{"formula": "lanthanum disilicide", "sg": "#139", "xc": "DFT-r2SCAN", "near-Fermi-level density of states (DOS, window half-width ≈ 0.2 eV) [states/eV per atom]": 0.380, "mean Fermi velocity ⟨vF⟩ [10⁵ m/s]": 7.702}
{"formula": "ZrNbSiGe", "sg": "#25", "xc": "DFT-PBE", "near-Fermi-level density of states (DOS, window half-width ≈ 0.2 eV) [states/eV per atom]": 0.521}
{"formula": "TaTiN", "sg": "#157", "xc": "DFT-r2SCAN", "near-Fermi-level density of states (DOS, window half-width ≈ 0.2 eV) [states/eV per atom]": 0.368}
{"formula": "CrZrCN", "sg": "#160", "case": "under biaxial strain of -1.5% in the (0001) plane", "xc": "r2SCAN+rVV10", "remark": "not the ground state", "near-Fermi-level density of states (DOS, window half-width ≈ 0.2 eV) [states/eV per atom]": 0.281, "mean Fermi velocity ⟨vF⟩ [10⁵ m/s]": 3.923, "degree of spin polarisation around EF [%]": 55.62, "largest on-site spin moment [μ_B]": 2.713}
{"formula": "MnTaPSb", "sg": "P3m1", "case": "at 2 GPa", "xc": "AM05", "near-Fermi-level density of states (DOS, window half-width ≈ 0.2 eV) [states/eV per atom]": 0.424, "mean Fermi velocity ⟨vF⟩ [10⁵ m/s]": 3.005, "degree of spin polarisation around EF [%]": -27.62, "largest on-site spin moment [μ_B]": 1.887}
{"formula": "CSi₅", "sg": "#156", "xc": "rSCAN", "near-Fermi-level density of states (DOS, window half-width ≈ 0.2 eV) [states/eV per atom]": 0.065}
{"formula": "tantalum ditelluride", "sg": "#194", "xc": "r2SCAN+rVV10", "near-Fermi-level density of states (DOS, window half-width ≈ 0.2 eV) [states/eV per atom]": 0.844}
{"formula": "LiPd₄PBi₂", "sg": "#123", "case": "at the lattice parameters of LiCo₄PBi₂", "xc": "DFT-PBEsol", "near-Fermi-level density of states (DOS, window half-width ≈ 0.2 eV) [states/eV per atom]": 0.418}